Calculated properties

At the r2SCAN meta-GGA level, Ti<sub>4</sub>MoN<sub>4</sub> in I4/m, tetragonal shows a width of hyperbolic range of 0.00 eV and a mean interband ε2 from 800 to 2500 nm of 46.
At the r2SCAN meta-GGA level, Ti<sub>3</sub>Rh<sub>2</sub>Cu in Cmmm, orthorhombic shows a width of hyperbolic range of 0.00 eV and a mean interband ε2 from 800 to 2500 nm of 48.
At the r2SCAN meta-GGA level, SrCa8Ir2 in C2/m shows a width of hyperbolic range of 0.00 eV and a mean interband ε2 from 800 to 2500 nm of 31.
According to r2SCAN meta-GGA, Pd<sub>4</sub>Pt<sub>4</sub>Al in I4/mmm, tetragonal has a width of hyperbolic range of 0.00 eV and a mean interband ε2 from 800 to 2500 nm of 57.
According to r2SCAN meta-GGA, BaAg<sub>2</sub>In<sub>2</sub> in C2/c, monoclinic has a width of hyperbolic range of 0.00 eV and a mean interband ε2 from 800 to 2500 nm of 39.
According to r2SCAN meta-GGA, Mg<sub>2</sub>Ir<sub>3</sub>Sn in R-3m, rhombohedral has a width of hyperbolic range of 0.00 eV and a mean interband ε2 from 800 to 2500 nm of 51.
According to r2SCAN meta-GGA, Mg5Ga in P-6m2 has a width of hyperbolic range of 0.00 eV and a mean interband ε2 from 800 to 2500 nm of 81.
According to r2SCAN meta-GGA, Ta<sub>5</sub>Nb<sub>7</sub> in Cmmm, orthorhombic has a width of hyperbolic range of 0.00 eV and a mean interband ε2 from 800 to 2500 nm of 13.